First-principles data

- LaScPd2Ga2, (10-10)-cut slab, ~12 Å thick, outermost Ga replaced by Zn: PBEsol+DMFT largest lasting moment of a d shell in the paramagnet 0.014 μB, largest instantaneous moment of a d shell 0.779 μB, mass enhancement of the quasiparticles 1.005
- InBP2 (space group P3m1): DFT (PBEsol) density of states within about 0.2 eV of the Fermi level 0.171 states/eV per atom, shear modulus (Hill average) 37.03 GPa, Young's modulus (Hill average) 97.40 GPa, elastic constant C11 116.4 GPa, elastic constant C12 63.94 GPa, elastic constant C13 50.55 GPa
- Hf4SnSe9Te (space group Cm), neutral selenium vacancy (site 9 of 9), 30-atom supercell, elemental reference states: optB88-vdW (remark: doubtful: it includes the strain energy of another functional's geometry) defect formation energy 2.79 eV
- BaAg2Sb2 (space group P4/nmm), (110) surface, 7.2 Å film: MS0 (remark: doubtful: it includes the strain energy of another functional's geometry) surface energy 0.62 J/m²
- SrCaMgP2, (110) film, about 8 Å thick (on the ordered crystal's own axes): hybrid DFT (HSE06) ionization potential 3.36 eV
- B19 TiPd, substitutional zirconium impurity at the titanium site, substituted fraction x = 1/16: DFT (r2SCAN) substitution energy -0.05 eV
- NaMnSi2O6 clinopyroxene, (110) surface plane, film thickness 12.6 Å: hybrid DFT (HSE06) electron affinity 4.69 eV
- V6WGe (space group Amm2), neutral Ge-on-V antisite (site 1 of 4), 32-atom cell: DFT (PBEsol) density of states within about 0.4 eV of the Fermi level 0.844 states/eV per atom
- NiCuTe (space group P4/nmm), (001) surface, 17.3 Å film: DFT (PBEsol) density of states within about 0.2 eV of the Fermi level 0.565 states/eV per atom
- Ag3SiTe4 (space group Pmn21): DFT (r2SCAN) lattice constant a 8.597 Å, lattice constant b 7.662 Å, lattice constant c 7.377 Å, density 5.892 g/cm³, mean distance to the nearest neighbour 2.617 Å, mean distance from Si to its 4 nearest neighbours 2.536 Å
- LaZr4Se8 (space group R-3m), substitutional tellurium impurity at the selenium site (3-fold site), substituted fraction x = 1/16: DFT (PBEsol) substitution energy 0.75 eV
- Ca2Cr2O5 (space group Cm), Co substituting for Cr (4-fold site), 1 in 8: DFT (PBEsol) (remark: not the ground state; doubtful: it relaxed to a cell whose proportions differ from the given one's by over 8%) substitution energy 1.38 eV
- Sr3Ca15BiTe17 (space group Cm): DFT (r2SCAN) lattice constant a 15.13 Å, lattice constant b 13.63 Å, lattice constant c 12.89 Å
- Ba3NbTi2O9 (space group P-3m1), neutral O vacancy (next to 1 Nb and 1 Ti), 30-atom cell, from the pure elements: DFT (r2SCAN) defect formation energy 6.61 eV
- MgAgAs-type TiPtGe, substitutional rhodium impurity at the germanium site, substituted fraction x = 1/8: hybrid DFT (HSE06) (remark: doubtful: the moment doesn't fit the electron count, so bands are partly filled on this k-mesh) calculated widest gap near the Fermi level 0.317 eV, calculated gap between filled and empty levels 0.000 eV, net spin moment of the cell 0.750 μB, largest spin moment on one atom 0.857 μB
- Sr4P2ClBr (space group P2/m): DFT (PBEsol) shear modulus (Hill average) 20.57 GPa, Young's modulus (Hill average) 51.21 GPa, Poisson's ratio (Hill average) 0.245, longitudinal speed of sound in a polycrystal 4.079 km/s, transverse speed of sound in a polycrystal 2.371 km/s, elastic Debye temperature 252.2 K